Calculated properties

CaSe4Y3 [Cmmm] / DFT-r2SCAN / unscreened plasma energy of free electrons: 4.92 eV / least unscreened plasma energy over polarisations: 4.60 eV / lowest plasmon: 2.39 eV / width of clear window above plasmon: 1.09 eV / plasmonic quality −ε1/ε2 at 633 nm: 1.6 / sunlight absorbed by an opaque piece: 38 %
Pd6Pt5Zr [Immm] / DFT-r2SCAN / unscreened plasma energy of free electrons: 3.70 eV / least unscreened plasma energy over polarisations: 3.32 eV / lowest plasmon: 22.31 eV / plasmonic quality −ε1/ε2 at 633 nm: 0.50 / sunlight absorbed by an opaque piece: 30 % / daylight through a 10 nm film: 19 %
AuBi2Pd8 [C2/m] / DFT-r2SCAN / unscreened plasma energy of free electrons: 3.66 eV / least unscreened plasma energy over polarisations: 3.24 eV / plasmonic quality −ε1/ε2 at 633 nm: 0.35 / sunlight absorbed by an opaque piece: 35 % / daylight through a 10 nm film: 23 % / width of hyperbolic range: 0.00 eV
Li7Sn3 [P2_1/m] / DFT-r2SCAN / unscreened plasma energy of free electrons: 3.30 eV / least unscreened plasma energy over polarisations: 2.63 eV / lowest plasmon: 12.69 eV / sunlight absorbed by an opaque piece: 52 % / daylight through a 10 nm film: 30 % / width of hyperbolic range: 0.00 eV
Ga5RhSc [P4/mmm] / DFT-r2SCAN / unscreened plasma energy of free electrons: 5.26 eV / least unscreened plasma energy over polarisations: 4.50 eV / lowest plasmon: 14.83 eV / sunlight absorbed by an opaque piece: 40 % / daylight through a 10 nm film: 19 % / width of hyperbolic range: 0.00 eV
GaRh3 [Pmmn] / DFT-r2SCAN / unscreened plasma energy of free electrons: 3.35 eV / least unscreened plasma energy over polarisations: 2.66 eV / lowest plasmon: 21.96 eV / plasmonic quality −ε1/ε2 at 633 nm: 0.32 / sunlight absorbed by an opaque piece: 32 % / daylight through a 10 nm film: 15 %
InSrZn2 [Pmma] / DFT-r2SCAN / unscreened plasma energy of free electrons: 5.59 eV / least unscreened plasma energy over polarisations: 5.34 eV / lowest plasmon: 11.09 eV / plasmonic quality −ε1/ε2 at 633 nm: 0.44 / sunlight absorbed by an opaque piece: 33 % / daylight through a 10 nm film: 22 %
NbZnZr6 [Fmmm] / DFT-r2SCAN / unscreened plasma energy of free electrons: 3.71 eV / least unscreened plasma energy over polarisations: 3.05 eV / lowest plasmon: 16.81 eV / plasmonic quality −ε1/ε2 at 633 nm: 0.33 / sunlight absorbed by an opaque piece: 34 % / daylight through a 10 nm film: 20 %
Al4MgPt3Sr2 [P-4m2] / DFT-r2SCAN / unscreened plasma energy of free electrons: 4.65 eV / least unscreened plasma energy over polarisations: 3.09 eV / lowest plasmon: 13.84 eV / plasmonic quality −ε1/ε2 at 633 nm: 1.0 / sunlight absorbed by an opaque piece: 31 % / daylight through a 10 nm film: 37 %
Al5Ba2Ca3In [P-6m2] / DFT-r2SCAN / unscreened plasma energy of free electrons: 2.52 eV / least unscreened plasma energy over polarisations: 2.38 eV / lowest plasmon: 10.85 eV / sunlight absorbed by an opaque piece: 42 % / daylight through a 10 nm film: 28 % / width of hyperbolic range: 0.00 eV
SrLaNi2Sn4 [Amm2] / DFT-r2SCAN / unscreened plasma energy of free electrons: 4.08 eV / least unscreened plasma energy over polarisations: 3.18 eV / lowest plasmon: 13.27 eV / sunlight absorbed by an opaque piece: 48 % / daylight through a 10 nm film: 32 % / width of hyperbolic range: 0.00 eV
CsCl-type LaCd [Pm-3m] / DFT-r2SCAN / unscreened plasma energy of free electrons: 4.22 eV / lowest plasmon: 8.61 eV / plasmonic quality −ε1/ε2 at 633 nm: 0.24 / sunlight absorbed by an opaque piece: 40 % / daylight through a 10 nm film: 26 % / mean interband ε2 from 800 to 2500 nm: 31
AuIr3Sb4Sr2 [P-4m2] / DFT-r2SCAN / unscreened plasma energy of free electrons: 4.14 eV / least unscreened plasma energy over polarisations: 2.39 eV / lowest plasmon: 14.78 eV / plasmonic quality −ε1/ε2 at 633 nm: 0.38 / sunlight absorbed by an opaque piece: 44 % / daylight through a 10 nm film: 41 %
Bi3Sr2 [Pnna] / r²SCAN+rVV10 / unscreened plasma energy of free electrons: 2.89 eV / least unscreened plasma energy over polarisations: 1.40 eV / lowest plasmon: 11.67 eV / plasmonic quality −ε1/ε2 at 633 nm: 0.02 / sunlight absorbed by an opaque piece: 51 % / daylight through a 10 nm film: 34 %
As2Ba2Ga2P [C2/m] / r²SCAN+rVV10 / unscreened plasma energy of free electrons: 3.02 eV / least unscreened plasma energy over polarisations: 0.79 eV / lowest plasmon: 11.91 eV / interband onset: 0.48 eV / sunlight absorbed by an opaque piece: 59 % / daylight through a 10 nm film: 39 %
SrPt3Au9 [C2/m] / DFT-r2SCAN / unscreened plasma energy of free electrons: 4.22 eV / least unscreened plasma energy over polarisations: 3.67 eV / plasmonic quality −ε1/ε2 at 633 nm: 0.18 / sunlight absorbed by an opaque piece: 40 % / daylight through a 10 nm film: 25 % / width of hyperbolic range: 0.00 eV
BiPt5Si [P4/mmm] / DFT-r2SCAN / unscreened plasma energy of free electrons: 3.40 eV / lowest plasmon: 20.59 eV / sunlight absorbed by an opaque piece: 38 % / daylight through a 10 nm film: 12 % / width of hyperbolic range: 0.00 eV / mean interband ε2 from 800 to 2500 nm: 41
Y3MgCu2AgIn2 [Amm2] / DFT-r2SCAN / unscreened plasma energy of free electrons: 3.66 eV / least unscreened plasma energy over polarisations: 2.70 eV / lowest plasmon: 12.12 eV / plasmonic quality −ε1/ε2 at 633 nm: 0.10 / sunlight absorbed by an opaque piece: 42 % / daylight through a 10 nm film: 26 %
CoPdPt [Cmcm] / DFT-r2SCAN / unscreened plasma energy of free electrons: 5.44 eV / least unscreened plasma energy over polarisations: 4.67 eV / plasmonic quality −ε1/ε2 at 633 nm: 0.52 / sunlight absorbed by an opaque piece: 30 % / daylight through a 10 nm film: 16 % / width of hyperbolic range: 0.00 eV
Co2GaZr2 [Immm] / DFT-r2SCAN / unscreened plasma energy of free electrons: 3.85 eV / least unscreened plasma energy over polarisations: 2.96 eV / lowest plasmon: 15.74 eV / plasmonic quality −ε1/ε2 at 633 nm: 0.01 / sunlight absorbed by an opaque piece: 42 % / daylight through a 10 nm film: 23 %
Ba2Pt3AgIn4 [P-4m2] / DFT-r2SCAN / unscreened plasma energy of free electrons: 3.93 eV / least unscreened plasma energy over polarisations: 3.05 eV / lowest plasmon: 10.37 eV / plasmonic quality −ε1/ε2 at 633 nm: 0.49 / sunlight absorbed by an opaque piece: 37 % / daylight through a 10 nm film: 33 %
AcNi2PaSi2 [P-3m1] / DFT-r2SCAN / unscreened plasma energy of free electrons: 1.78 eV / lowest plasmon: 14.28 eV / sunlight absorbed by an opaque piece: 48 % / daylight through a 10 nm film: 25 % / width of hyperbolic range: 0.00 eV / mean interband ε2 from 800 to 2500 nm: 31
Hf3SnZr2 [Cmmm] / DFT-r2SCAN / unscreened plasma energy of free electrons: 2.91 eV / least unscreened plasma energy over polarisations: 2.38 eV / lowest plasmon: 16.84 eV / plasmonic quality −ε1/ε2 at 633 nm: 0.05 / sunlight absorbed by an opaque piece: 41 % / daylight through a 10 nm film: 26 %
Ge3Pt5Sr [Cmcm] / DFT-r2SCAN / unscreened plasma energy of free electrons: 3.15 eV / least unscreened plasma energy over polarisations: 2.40 eV / lowest plasmon: 14.20 eV / plasmonic quality −ε1/ε2 at 633 nm: 0.01 / sunlight absorbed by an opaque piece: 46 % / daylight through a 10 nm film: 27 %